WC predicts that Hf6CNO (P312) (remark: doubtful: it includes the strain energy of another functional's geometry) has an energy of mixing from Hf6N2O and Hf6C2O in the P-31m structure of -2.244 meV/atom.